{"compound": "LaNi3B4O12", "space_group": "R32", "method": "SevenNet-0 (machine-learned potential)", "lowest optical-branch frequency at the BZ center (negative for an imaginary mode) [cm⁻¹]": 30.28}
{"compound": "tetragonal Al2Nb", "space_group": "I4/mmm", "system": "at 3 GPa", "method": "GGA-PBEsol", "lowest optical-branch frequency at the BZ center (negative for an imaginary mode) [cm⁻¹]": 235.3}
{"compound": "YSiGeNbSe8", "space_group": "I-4m2", "method": "LDA", "lowest optical-branch frequency at the BZ center (negative for an imaginary mode) [cm⁻¹]": -52.87}
{"compound": "trigonal MoNTi", "space_group": "P3m1", "method": "SevenNet-l3i5 (machine-learned potential)", "lowest optical-branch frequency at the BZ center (negative for an imaginary mode) [cm⁻¹]": 167.4}